DFT results

| formula | symmetry | system | functional | remark | result |
|---|---|---|---|---|---|
| α-quartz SiO2 | - | Cu-Hf pair (Cu_i–Hf_Si), charge 0, spin 1/2, about C1 symmetry, nucleus: O with 2 Si at 1.63 to 1.64 Å and 1 Cu at 2.14 Å, 2.14 Å from the atom with the most spin | DFT-HSE06 | this charge is never the stable one | principal component of A(¹⁷O) with the smallest absolute value -25.2 MHz; ¹⁷O principal hyperfine coupling constant (middle by magnitude) -25.3 MHz; largest-magnitude principal value of the ¹⁷O hyperfine tensor -31.9 MHz; core spin-polarisation contribution to A_iso(¹⁷O) 1.13 MHz |
| Mo | Im-3m | cleavage fracture along a (100) sheet of He_i defects, 2.52 He per nm² or 1 per 4 primitive cells of the plane, neutral cell, cut between atomic planes 1.58 Å apart | RPBE on rescaled r²SCAN geometries | not checked against measurements; may be of another magnetic state | change in unrelaxed cleavage energy per He atom with respect to the pristine crystal -4.53 eV; critical stress σ_c for rigid cleavage, estimated at the r²SCAN peak-stress opening 26.5 GPa; relative change in cohesive strength vs. the pure crystal (estimated at the r2SCAN peak-stress separation) -28.6 % |
| clean Ru(0001) | - | band of the symmetric Ru-N stretch of NH bonded to three Ru (one mode per cell) at the reacting site after the step NH2* → NH* + H* (earlier: NH2 is adsorbed alone), 1.0 nm² cell | DFT-PBEsol | such values missed their lab check in r2SCAN+rVV10; the product may have lower forms | harmonic frequency 574 cm-1 |
| Al(C2H5)2F adsorbed on the (100) facet of NiAl with Al as the terminating layer | - | - | optB88-vdW//rev-vdW-DF2 | the same calculation in rev-vdW-DF2 missed its lab check on binding energies; some starts fell apart, so it may be short-lived | G_ads (harmonic), 10 Pa, 200 °C -0.73 eV; G_ads (harmonic), 10 Pa, 300 °C -0.44 eV; G_ads (harmonic), 10 Pa, 400 °C -0.15 eV |
| sinoite (Si2N2O) | - | C-C pair (C_N–C_N), charge -1, spin 1/2, about C1 symmetry, nucleus: C with 3 Si at 1.78 to 1.80 Å, part of the defect and with the most spin | DFT-HSE06 | - | ¹³C hyperfine A-tensor eigenvalue closest to zero -11.5 MHz; principal ¹³C hyperfine coupling constant of intermediate magnitude -11.8 MHz; ¹³C hyperfine tensor eigenvalue with the largest absolute value 158 MHz; core-polarization contribution to the ¹³C isotropic hyperfine coupling constant -64.7 MHz |
| elementary step Hf(HCl)NCl3* → HfNCl3* + HCl* on HfN(100) with mixed Hf/N termination | - | - | harmonic transition-state theory on optB88-vdW//rev-vdW-DF2 | the same calculation in rev-vdW-DF2 missed its lab check on barriers; freeing the products takes more than this barrier; only an estimate, as no saddle converged; a reactant or product has no intact minimum | log10 of the forward rate coefficient in s⁻¹ at 200 °C 9.2; log10 of the forward rate coefficient in s⁻¹ at 300 °C 9.8; log10 of the forward rate coefficient in s⁻¹ at 400 °C 10.2 |
| monoclinic HfO2 | P21/c | Nb on Hf's site next to Y on Hf's site, charge -1, spin 1/2, about C1 symmetry, nucleus: Nb with 7 O at 2.00 to 2.26 Å, part of the defect and with the most spin | r²SCAN on HSE06 geometries | - | Voronoi atomic spin population ρ 0.739 electrons |
| a-InZnO (In:Zn = 1:2) | - | O atom (bonded to 4 In; 2.50 Å from the defect) at interstitial H (charge -1; as H on metal; nearest metals Zn at 1.7 Å, Zn at 2.0 Å, In at 2.0 Å, In at 2.8 Å and Zn at 3.3 Å) | DFT-r2SCAN | not checked against measurements; a learned potential made the glass; it may ionize in a larger cell; usually not the lowest form at this charge; without the cell's charged background, about 0.2 eV higher per unit of positive charge; with the core hole its sign may differ | initial-state contribution to the O 1s binding energy shift from the average over O atoms in the defect-free film -0.24 eV; initial-state ΔBE(O 1s) vs. the same atom without the defect -0.19 eV |
| N-vacancy defect near the interface between Si3N4 and Si(111) | - | 2.4 Å into the amorphous Si3N4 from interface 1, at a site bonded to 3 Si | TASK | one site in one model; the defect moves or rebonds away from this site; the same calculation in HSE06 missed its lab check | effective correlation energy U_eff at charge state 0 -2.79 eV |
| monoclinic ZrO2 | - | substitutional Ag impurity at the Zr site, net spin 1 μB at charge -2 and 0 μB at charge -3 | DFT-r2SCAN | such energies were too low in their lab check | classical (Franck-Condon) emission energy for radiative electron capture at charge -2 0.85 eV; E_opt (vertical), electron photoionization to the conduction band from charge -3 2.87 eV |
| Ga2O3 | R-3c | corundum-type structure, in tension along [10-10], other stresses relaxed | DFT-r2SCAN | - | tensile stress (true) at 1% extension 2.89 GPa; tensile stress (true) at 2.5% extension 6.94 GPa; tensile stress (true) at 5% extension 12.4 GPa; tensile stress (true) at 7.5% extension 16.0 GPa; tensile stress (true) at 8.8% extension 16.8 GPa; tensile stress (true) at 10% extension 16.9 GPa |
| F at the Σ9 symmetric tilt GB in fcc Cu with boundary plane (114) and tilt axis [1-10] | - | substituting for Cu, 0.92 solute atoms per nm² | LAK + Landauer transport | the same calculation in r2SCAN missed its lab check on pure metals' clean boundaries; a lower structure may exist; may not be converged | added area-specific resistance vs. the undoped boundary 0.056 fΩ m²; RA product 0.178 fΩ m²; mean electron reflection probability 16.8 %; Landauer conductance per unit cross-sectional area 0.9399 ×10¹⁵ S/m² |
| V_Si + 3 H near the SiO2/Si(001) interface (model 2) | - | 2.7 Å into the Si from interface 1 | DFT-HSE06 | one site in one model; includes a wider rearrangement of the stack; this method missed its lab check | (+1/0) charge transition level above the Si VBM 0.30 eV |
| AlSc | Pm-3m | Ga diffusion by exchange with a vacancy, on Al's site, paired with a vacancy of Al | PBEsol on r²SCAN geometries | not checked against measurements; the whole cell distorts, so it may depend on the cell's size; an upper bound; activation energies built on it missed their lab check | barrier to long-range 3D migration 2.61 eV; highest saddle-point energy for solute jumps, relative to the most stable solute–vacancy pair 2.32 eV |
| Al2MgO4 spinel | - | Li interstitial defect | r²SCAN with HSE06 band edges | a lower state may be missing | highest stable charge q 1 e; lowest stable charge state 0.00 e |
| sapphire (Al2O3) | - | substitutional B impurity at the O site | DFT-r2SCAN | - | Bader charge of the B atom in charge state +4 1.68 e; Bader charge of the B atom in charge state +3 0.95 e |
| β-ZrF4(100) | - | ligand transfer F* + Al(CH3)3 → CH3* + AlF(CH3)2, which hands CH3 to a top Zr atom (originally bonded to 6 F; already with 1 CH3 in place of as many F), 1.54 nm² cell | rev-vdW-DF2//r²SCAN+rVV10 | not checked against measurements; the product has a lower form | reaction energy from the deepest bound state found to the separated products 1.83 eV |
| AlCl4* → AlCl3* + Cl* on the Al-terminated D0₂₃ ZrAl3(110) surface | - | - | harmonic transition-state theory on RPBE//rev-vdW-DF2 | no saddle was found on the path | log10 of the forward rate coefficient in s⁻¹ at 200 °C 13.0; log10 of the forward rate coefficient in s⁻¹ at 300 °C 13.1; log10 of the forward rate coefficient in s⁻¹ at 400 °C 13.1; log10 of the reverse reaction rate per site in s⁻¹ at unit coverages and 300 °C 7.7 |
| hydroxylated wurtzite ZnO(10-10), with 3.0 terminal OH, 3.0 bridging OH and 3.0 H2O per nm² | - | O atom (in C5HF6O2; bonded to C) of reacted hexafluoroacetylacetone (enol) (split into C5HF6O2 (on Zn) and H (on O)), coverage 0.75 per nm² | r²SCAN+rVV10 | other products may be lower | O–C bond length 1.24 angstrom; height h above the top non-H atom of the adsorbate-free slab 0.2 angstrom |
| amorphous oxide with a metal composition of In:Ga:Zn = 2:1:1 | - | Ga atom (bonded to 4 O; 3.85 Å from the defect) at an O vacancy holding one H (charge +1; as H on metal; the missing O was bonded to 3 In; nearest metals In at 1.9 Å, In at 2.1 Å, In at 2.3 Å, In at 3.1 Å and Ga at 3.3 Å) | DFT-r2SCAN | such values missed their lab check; a learned potential made the glass | ⁷¹Ga C_Q 11.8 MHz; asymmetry η_Q of the quadrupole coupling tensor 0.30 |
| the gas-phase dissociation Fe(CO)4(PMe3) → Fe(CO)4 + PMe3 | - | - | B2GP-PLYP-D3(BJ)//ωB97X-D3(BJ) | not checked against measurements; the double hybrid and the other functionals disagree; a ground state's spin is unsure; spin-contaminated | BDE at 0 K 4.15 eV |
| otherwise clean AlAs(110) | - | reaction CH3* + H* → CH4(g) (recombinative desorption) at two top atoms that face each other across a trough (Al-CH3 and As-H), 1.36 nm² cell | r²SCAN+rVV10 | - | TS bond length of the new C-H bond 1.54 angstrom; saddle-point distance R(Al···C) of the bond broken in the reaction 2.11 angstrom; saddle-point distance R(As···H) of the bond broken in the reaction 1.81 angstrom; lower limit of the transition-state imaginary vibrational frequency 1189 cm-1 |
| NH2/H-terminated Si(100)-(2×1) (one of each per dimer, all NH2 on the same side of the dimer row) | - | N atom (bonded to 2 C and Zr; accepting an H bond from N; one of 4 alike) of intact adsorbed Zr(NMe2)4, coverage 0.85 per nm² | r²SCAN on r²SCAN+rVV10 geometries | - | ground-state q_Bader(N) -1.28 e; net Bader charge of the core-ionized nitrogen atom, core-hole charge included -1.22 e; ΔN_Bader of the adsorbate (core-hole state minus ground state, overestimates charge transfer) 0.11; peak-to-peak variation of the initial-state nitrogen 1s shift among like atoms 0.49 eV |
| Cl penetration TS at TaSi2(10-12) (Si-terminated) | - | 1.0 Cl atoms/nm², between its most stable site on the surface and that up to 2.15 Å deep | rev-vdW-DF2 | the saddle leads to a state with a displaced host atom | maximum relaxation distance of any host atom 2.56 angstrom; lattice distortion energy of the host 6.03 eV |
| fourth transition state in the aqueous cleavage of the Si-O bond of Si(CH3)2(OH)-OH (a cluster model of a low-k organosilicate) by water | - | 3 further explicit waters, in pure water, associative path; at this point: Si-O breaks and 3 H transfers | B3LYP-D4/C-PCM | - | silicon–oxygen separation along the bond to the leaving group 1.853 angstrom; imaginary-mode frequency ν_i (magnitude) 290 cm-1 |
| F-terminated Ge(110) with one F per top-layer Ge atom | - | etch step (*Ge)GeF3 + Br(g) → *Ge• + GeBrF3(g) (Br• breaking the last Ge-Ge back bond; once the site has reacted with 2 F2), 1.36 nm² cell | transition-state theory on rev-vdW-DF2//r²SCAN+rVV10 | r2SCAN+rVV10 missed its lab check on barriers; semilocal DFT tends to lower or remove radicals' barriers; without the halogen atom's spin-orbit coupling | log10 of the rate per vacant site in s⁻¹ for barrier crossing from the gas phase, 1 Torr and 25 °C 4.3; log10 of the rate per vacant site in s⁻¹ for barrier crossing from the gas phase, 1 Torr and 250 °C 4.2; log10 of the rate per vacant site in s⁻¹ for barrier crossing from the gas phase, 1 Torr and 600 °C 4.2 |
| *TaNI4 + *H → *TaNI3 + *HI step over N-terminated ε-phase TaN(10-11) | - | - | optB88-vdW//rev-vdW-DF2 | this method puts whole depositions too far uphill | Δ_rE for separately adsorbed species 1.17 eV |
| gas-phase reaction Ru(PF3)5⁻ → Ru(PF3)4 + PF3⁻ | - | - | ωB97M-V//ωB97X-D3(BJ) | not checked against measurements | 0 K dissociation energy 3.50 eV |
| a-GaZnO (Ga:Zn = 1:5) | - | O atom (bonded to 4 Zn; 3.06 Å from the defect) at interstitial H (charge -1; as a hydroxyl; nearest metals Zn at 2.4 Å, Zn at 2.5 Å, Zn at 2.5 Å, Zn at 2.6 Å and Ga at 2.8 Å) | DFT-r2SCAN | such values missed their lab check; a learned potential made the glass; metals trap two of the electrons, and in HSE06 such forms are almost never as stable as charge +1; includes a lasting rearrangement of the glass | nuclear quadrupole coupling constant C_Q of ¹⁷O -0.76 MHz; asymmetry η_Q of the quadrupole coupling tensor 0.68 |
| a-GaZnO (Ga:Zn = 1:1) | - | O atom (neighbours Ga at 1.83 Å (which has 4 O), Ga at 1.94 Å (5 O), Ga at 2.00 Å (5 O)), defect-free, quenched sample 1, 1 eV broadening, energy scale calibrated to ZnO's measured peak | r²SCAN with a full core hole | not checked against measurements; a learned potential made the glass | O K-edge absorption intensity at the top of peak 1 of 3 (as a cross section) 1.52 Mb; oxygen K-edge photoabsorption cross section at peak 2 of 3 0.79 Mb; O K-edge absorption cross section at the 3rd of 3 peaks 0.50 Mb |
| amorphous oxide with a metal composition of In:Ga:Zn = 2:1:2 | - | O atom (bonded to 2 In, 1 Ga and 1 Zn; 3.93 Å from the defect) at an O vacancy (charge +2; the missing O was bonded to 2 In and 1 Zn; nearest metals In at 2.3 Å, Zn at 2.6 Å, Zn at 2.8 Å, In at 2.9 Å and Zn at 3.2 Å) | HSE06 on r²SCAN geometries | such values missed their lab check; a learned potential made the glass | nuclear quadrupole coupling constant C_Q of ¹⁷O -1.73 MHz |
| a 5-atom Zn cluster on bare RuAl(110) | - | lowest form found, unreacted with the surface | r²SCAN+rVV10 | this method missed its lab check; a larger cell may hold a lower, longer shape; the program warned about an electronic state; the slab's magnetism may be an artefact | detachment energy of one atom to an isolated adatom 0.38 eV |